Simulation summary

Crystal; Theory; Remark; Result
reaction CoO(Cp)* → CoO* + (Cp)* on Co(0001); rev-vdW-DF2; "the saddle has no imaginary mode on a rigid slab; the barrier may be far too high, as the path may not begin at the reactant's lowest pose"; "length of the breaking Co-C bond in the transition state 3.44 Å; net Bader charge on the adsorbate in the activated complex -1.17 e; ΔZPE‡ (forward) -0.13 eV"
the reaction Co(CH2CHCH2)(CO)3* → Co(CO)3* + CH2CHCH2* on Si-terminated CoSi2(111); rev-vdW-DF2; DFT didn't follow the whole path; "length of the breaking Co-C bond in the transition state 2.06 Å; imaginary frequency of the transition state (magnitude, rigid slab) 53 cm^-1; net Bader charge on the adsorbate in the activated complex -0.01 e; ΔZPE‡ (forward) -0.04 eV"